Computed values

lone Mg adatom at a step of Pt(100) whose edge runs along a close-packed row
functional: transition-state theory on r2SCAN+rVV10
remark: this method missed its lab check on barriers; the program warned about an electronic state; the prefactor is assumed, and may be tenfold off
rate per path of descending the step by exchange (25 °C): 8.9e-07 s⁻¹
rate per path of descending the step by exchange (100 °C): 0.0053 s⁻¹
rate per path of descending the step by exchange (250 °C): 110 s⁻¹
rate per path of descending the step by exchange (400 °C): 26000 s⁻¹

Ti monomer at an A step (square microfacet) on Cu(111)
functional: transition-state theory on PBEsol with r2SCAN+rVV10's prefactor
remark: the same calculation in r2SCAN+rVV10 missed its lab check on barriers; the adatom is metastable, as it's lower once it enters or rearranges the surface; the prefactor is assumed, and may be tenfold off
rate per path of descending the step by exchange (25 °C): 2e+07 s⁻¹
rate per path of descending the step by exchange (100 °C): 1.8e+08 s⁻¹
rate per path of descending the step by exchange (250 °C): 2.4e+09 s⁻¹
rate per path of descending the step by exchange (400 °C): 9.8e+09 s⁻¹